DFT results

Crystal; Space group; Method; Result; lab value
KCuO2; Cmcm; r²SCAN+rVV10; "crystal density 3.33 g/cm^3; decomposition energy (negative if stable) -66 meV per atom; cohesion energy 3.87 eV per atom"; -
TaWFe2B2; Pmn21; r²SCAN; volume 10.8 A^3/atom; -
magnesium tungstate; No. 44; GGA-PBE; "crystal density 2.46 g/cm^3; decomposition energy (negative if stable) 30 meV per atom; cohesion energy 6.14 eV per atom"; MgWO4 (P2/c): density = 6.89 g/cm³
Ra3Mo2O5N2; No. 139; r²SCAN; net magnetization 0.00 μB per atom; -
RbKTe; P63/mmc; r²SCAN+rVV10; formation energy per atom -1.21 eV per atom; -
Rb2Cd5In3O10; Pm; r²SCAN; calculated bandgap energy 0.00 eV; -
chromium dioxide; No. 87; GGA-PBE; calculated bandgap energy 0.00 eV; -
cesium cobalt fluoride (CsCoF6); No. 12; r²SCAN+U; volume 17.2 A^3/atom; -